Computed values

[r²SCAN+rVV10] amorphous SiO2 with 2.1 OSiMe3 and 2.1 OH per nm², etch step (*O)3Si(OSi(CH3)3) + HF(g) + NH3(g) → (*O)2SiF(OSi(CH3)3) + *OH + NH3(g) (HF breaking the Si-O back bond, with NH3 as the proton's relay), at the Si that starts bonded to O at 1.59, O at 1.61, O at 1.65 and O at 1.65 Å, whose 1.61 Å bond breaks, 1.45 nm² cell (remark: this method missed its lab check on barriers; a better way to the gas may need less; one patch of a glass that a learned potential made; one site of one small amorphous model): max(E_later − E_earlier) over all pairs of states on the reaction pathway, desorption included = 1.30 eV
[HISS] Si on Ga's site with added H near the interface of Al2O3 on GaN(0001), 3.5 Å into the GaN from interface 1, the Ga face, (0001), of GaN against Al2O3 (remark: one site in one model; one charge is only metastable; the passivant doesn't stay bonded at the defect; its depth differs with its charge; the same calculation in HSE06 missed its lab check): thermodynamic charge transition level ε(+2/+1) referenced to the GaN valence band maximum = 4.32 eV
[PBE0-D4//rev-vdW-DF2] gaseous HgI2 in the saturated vapor over solid HgI2, layered structure, space group P42/nmc, 2 formula units per primitive cell (remark: the same calculation in rev-vdW-DF2 missed its lab check on differences between like compounds; melting and decomposition are ignored; the volume may be wrong, to judge by measurements): amount fraction at the temperature at which the equilibrium vapour pressure is 1 Torr = 1
[HISS] A-type lanthanum oxide, cobalt incorporated on the lanthanum sublattice, net spin 6 μB at charge +2 and 5 μB at charge +1 (remark: the same atoms are lower as another defect; the spin is unsure; a lower electronic state was found; the host also self-traps holes; such values missed their lab check): vertical excitation energy from the VBM to the defect level, initial charge state +2 = 2.42 eV
[HSE06 on r²SCAN geometries] non-crystalline In–Ga–Zn oxide with [In]:[Ga]:[Zn] = 1:4:1, O atom (bonded to 3 Ga and 1 Zn; 2.80 Å from the defect) at an O vacancy holding one H (charge +1; as H on metal; the missing O was bonded to 2 Ga and 1 Zn; nearest metals Ga at 1.9 Å, Ga at 1.9 Å, Zn at 2.3 Å, Zn at 3.6 Å and Zn at 3.7 Å) (remark: such values missed their lab check; a learned potential made the glass): C_Q(¹⁷O) = -3.11 MHz
[HSE06 ΔSCF] SiO₂-on-silicon system with (110) substrate orientation, O atom (bonded to 3 Si at 1.76 to 1.81 Å; 2.4 Å from the defect's centre; 0.3 Å into the Si from the interface) at interstitial H (charge +1; 0.1 Å into the amorphous SiO2 from the interface) in a stack (remark: atoms' shifts narrowly missed their lab check; one small model of the interface; atoms move off their sites): O 1s core-level shift (CLS) referenced to the same atom in the defect-free cell = 2.38 eV
[transition-state theory on RPBE with r²SCAN+rVV10's prefactor] a single Al adatom at an A step (with a square microfacet), with Mg in every second site of its edge, of Al(111) (remark: the same calculation in r2SCAN+rVV10 missed its lab check on barriers; the adatom is metastable, as it's lower once it enters or rearranges the surface; the added element's arrangement is assumed): k_terrace per path for hopping (T = 25 °C) = 1.1e+11 s⁻¹
[HSE06] rutile SnO2 (P42/mnm), Au on Sn's site, charge -1, spin 1, about D2h symmetry, nucleus: O with 2 Sn at 2.02 Å and 1 Au at 2.13 Å, 2.13 Å from the atom with the most spin, mean of 2 alike (remark: the ground state is unsure): isotropic ¹⁷O HFCC = -59.9 MHz, ¹⁷O anisotropic hfi parameter (A∥ − a)/2 = -10.5 MHz, ¹⁷O quadrupole coupling constant = 7.62 MHz, quadrupolar asymmetry parameter ηQ = 0.12, spin-up minus spin-down electron count in the atom's Voronoi cell = 0.127 electrons, integrated s spin density inside the atomic PAW sphere = 0.014 electrons
[PBEsol] Mg diffusion along the coincidence interface of Cu(111) with bcc Ta(110), matched at 14:10 surface cells, rotated by 10.2°, Ta strained by 3.1% and -2.7% (remark: the same calculation in r2SCAN missed its lab check; an idealized interface): energy difference between substitutional Mg and the most stable state of Mg there = 0.00 eV, relative energy of the substitutional Mg–vacancy pair on Cu sites, referenced to the most stable Mg state there = 0.41 eV
[HSE06-D3(BJ)//r²SCAN+rVV10] InF3(01-12), ligand transfer F* + SiCl4 → Cl* + SiFCl3, which hands Cl to a top In atom (originally bonded to 6 F; already with 2 Cl in place of as many F), 1.17 nm² cell (remark: r2SCAN+rVV10 missed its lab check on barriers; a higher saddle may lie on the way; the saddle covers only a later part of the step): intrinsic barrier from the adsorbed state = 1.46 eV, saddle-point energy relative to the separated reactants = 0.95 eV, largest cumulative energy rise from any state to a later one on the reaction and desorption pathway = 1.46 eV
[harmonic transition-state theory on RPBE//rev-vdW-DF2] the reaction CH2CO* → CH2* + CO* on Si-terminated MnP-type RhSi(011) (axes b < a < c) precovered with 15.2 Si per nm², 1.58 nm² cell: 200 °C forward rate constant, log10(k/s⁻¹) = -4.2, 300 °C forward rate constant, log10(k/s⁻¹) = -1.1, 400 °C forward rate constant, log10(k/s⁻¹) = 1.1, log10 of the reaction probability per incident gas molecule at 300 °C = -8.1
[r2SCAN] 4H-SiC (P63mc) with Tl on 6.25% of the C sites (3.0×10²¹ cm⁻³), periodic array of neutral dopants, site beside 4 Si (hexagonal), at the undoped r2SCAN lattice, a competing form, moved to the site beside 4 Si (quasi-cubic), site symmetry 3m (remark: not checked against measurements): energy with respect to the energetically favoured geometry of site symmetry 3m = 0.19 eV, mean NN distance dNN of Tl = 2.359 Å, shortest bond length around Tl = 2.286 Å, largest distance from Tl to a nearest neighbor = 2.384 Å, Tl off-center displacement = 0.02 Å
[r2SCAN] In-Ga-O in the amorphous phase (In:Ga at. ratio 2:1), O atom (neighbours Ga at 1.90 Å (which has 5 O), In at 2.10 Å (4 O), In at 2.25 Å (6 O); 2.46 Å from the defect) at an O vacancy with one H 4.1 Å away (charge -1; as H on metal; the missing O was bonded to 1 In and 2 Ga; the metals nearest to the vacant site are In at 1.6 Å, In at 1.6 Å, In at 2.9 Å, In at 3.2 Å and Ga at 3.5 Å) (remark: not checked against measurements; a learned potential made the glass; metals trap two of the electrons, and in HSE06 such forms are almost never as stable as charge +1; without the cell's charged background, about 0.2 eV higher per unit of positive charge; with the core hole its sign may differ): initial-state O 1s binding energy relative to the average for oxygen in the defect-free film = -0.92 eV, initial-state O 1s core-level binding energy shift relative to the same atom in the defect-free structure = -1.04 eV
[LAK ΔSCF on r²SCAN geometries] non-crystalline In–Ga–Zn oxide with [In]:[Ga]:[Zn] = 3:1:1, In atom (with a share of the trapped electrons; neighbours O at 2.08, 2.14, 2.23 and 2.28 Å; nearest metal In at 2.76 Å; 2.11 Å from the defect) at an O vacancy with one H 3.6 Å away (charge -1; as H on metal; the missing O was bonded to 2 In and 1 Zn; the metals nearest to the vacant site are In at 1.6 Å, In at 2.1 Å, In at 2.2 Å, Zn at 2.6 Å and Zn at 3.1 Å) (remark: not checked against measurements; a learned potential made the glass; it may ionize in a larger cell; metals trap two of the electrons, and in HSE06 such forms are almost never as stable as charge +1; without the cell's charged background, about 0.2 eV higher per unit of positive charge): In 3d core-level shift (CLS) from the mean In binding energy in the pristine film = -0.43 eV
[r²SCAN+rVV10 on rev-vdW-DF2 geometries] Si(111), with one OH on each top Si atom, ordered monolayer of the silanetriol C12H28O3Si (O-H* + R-Si(OH)3 → O-Si(OH)2R* + H2O, R = dodecyl), 3.13 molecules per nm², 2 per cell (remark: this kind of calculation missed its lab check; such changes were mostly too negative; the silanes aren't cross-linked): coating-induced work function change Δφ from the vacuum level shift under flat-band conditions = 0.45 eV
[HSE06 ΔSCF on r²SCAN geometries] sinoite (disilicon dinitride oxide), complex formed by aluminum incorporated on the silicon sublattice and phosphorus incorporated on the silicon sublattice, charge 0, atom: P with 1 O at 1.52 Å and 3 N at 1.65 Å, part of the defect (remark: such values missed their lab check, which had only other elements): P 2p XPS chemical shift vs. P on the Si site (q = +1) = -0.92 eV
[r²SCAN+rVV10] Al₃O₃N (amorphous), reaction Al-N + HCl → Al-Cl + H-N of one molecule with one Al-N bond, at one 1.97 Å bond picked as typical, with the attacked Al bonded to 3 O and 2 N, and the leaving N to 4 Al at angles of 88°, 98° and 124° to the bond (remark: this method missed its lab check on reaction energies; a learned potential made the glass; other bonds change too; the search is unsure in glasses with a metal; the molecule falls apart with no barrier): reaction free energy (25 °C, 1 bar of each gas) = 2.63 eV, reaction free energy (400 °C, 1 bar of each gas) = 3.25 eV, reaction free energy (900 °C, 1 bar of each gas) = 4.06 eV
[transition-state theory on rev-vdW-DF2//r²SCAN+rVV10] InP (110) surface, otherwise clean, reaction Ga(C2H5)2* → GaC2H5* + H* + C2H4(g) (β-hydride elimination; the group's β H atom goes to a surface In atom that is bonded to its site) at two bonded surface atoms (In-H and P-Ga(C2H5)2), 1.47 nm² cell (remark: not checked against measurements; the products lie above the transition state): base-10 logarithm of the rate constant (s⁻¹) at 400 °C, with the start of the path as the reference state = 1.5, base-10 logarithm of the rate constant (s⁻¹) at 550 °C, with the start of the path as the reference state = 3.6, base-10 logarithm of the rate constant (s⁻¹) at 700 °C, with the start of the path as the reference state = 5.1
[transition-state theory with Eckart tunneling on PW6B95-D3(BJ)//ωB97X-D3(BJ)] OsO₄ + HBr → OsO₃(OH)Br (addition, gas phase) (remark: not checked against measurements; may be far slower at low pressure): decadic logarithm of the reaction rate constant in cm³ per molecule per second at 100 °C in the high-pressure limit = -23.9, decadic logarithm of the reaction rate constant in cm³ per molecule per second at 200 °C in the high-pressure limit = -21.5, decadic logarithm of the reaction rate constant in cm³ per molecule per second at 300 °C in the high-pressure limit = -19.9, decadic logarithm of the reaction rate constant in cm³ per molecule per second at 400 °C in the high-pressure limit = -18.7
[r²SCAN on HSE06 geometries] cubic Y2O3 (Ia-3), Sc on Y's site, charge +1, spin 1/2, on the Y site with 6 O at a mean 2.28 Å, about C1 symmetry, nucleus: O with 4 Y at 2.22 to 2.40 Å, 2.88 Å from the atom with the most spin (remark: in a test radical the isotropic part was over 25% off the all-electron value): isotropic ¹⁷O HFCC = -18.4 MHz, ¹⁷O anisotropic hfi parameter (A∥ − a)/2 = -19.2 MHz
[ωB97M-V//ωB97X-D3(BJ)] gas-phase reaction Rh(EtCp)(CO)2 + OH ⟶ Rh(cyclo[C(CHCH₃)CHCHCHCH])(CO)₂ + H₂O, an abstraction (remark: this method missed its lab check on activation energies): activation enthalpy ΔH‡ at 298 K for the doublet pathway from isolated reactants = -28.6 kJ/mol
[PBEsol on r²SCAN+rVV10 geometries] short-circuited metal-insulator-metal stack (metal: Pt(111), insulator: wurtzite AlN(0001)), 8 cation planes thick, fcc Pt strained to fit the film, abrupt single-domain model, with 1/3 N added for each outermost cation at its top interface, polarized away from the top interface (remark: not checked against measurements; an electrode reconstructed; an electrode reconstructed in the reference capacitor): top-interface n-type SBH change from its stoichiometric value = -0.84 eV
[harmonic transition-state theory on RPBE//rev-vdW-DF2] reaction Al(EtCp)Cl* → Al(EtCp)* + Cl* on Al/Ru-terminated RuAl(110): log10 of the backward rate constant in site⁻¹ s⁻¹ at 300 °C and unit coverages = 4.8
[r²SCAN on r²SCAN+rVV10 geometries] AlN(101̄0) slab with each top Al terminated by a single OH and each top N by a single H, reacted HBr (split into Br (with no bond to the surface) and H (on O)), coverage 1.08 per nm² (remark: the surface is metastable, as it has a lower form; other products may be lower): E_vac(with adsorbate) − E_vac(without adsorbate) = 0.81 eV